First-principles data

We ran HSE06 on a regular O atom near the interface of amorphous Al2O3 on bixbyite In2O3(001) (0.1 Å into the amorphous Al2O3 from interface 1, total charge +1, reaction: O-H → H on another O, sought towards the channel's middle) (remark: one path at one site in one model; not checked against measurements) and found that its activation energy of the forward reaction is 0.02 eV, its reverse energy barrier is 0.69 eV and its reaction energy, ΔE is -0.67 eV.
When the reaction MoH2Cp2* → MoH2(cyclo[CCHCHCHCH])(Cp)* + H* on Mo(110) precovered with 1.1 (Cp) per nm² (supercell area of 1.75 nm²) is calculated with RPBE//rev-vdW-DF2 (remark: it may split as it lands), the forward activation barrier from the adsorbed reactant is 0.94 eV.
When gaseous SiEt(NMe2) (name: (dimethylamido)(ethyl)silicon) is calculated with ωB97M-V//ωB97X-D3(BJ), the spin multiplicity of the lowest electronic state is 1.
We ran PBE0-D3(BJ)//ωB97X-D3(BJ) on the gas-phase dissociative electron attachment e⁻ + AcOMe → CH3OC(O)CH2⁻ + H (parent molecule: methyl acetate) (remark: not checked against measurements) and found that its thermochemical threshold E_th(0 K) is 2.50 eV.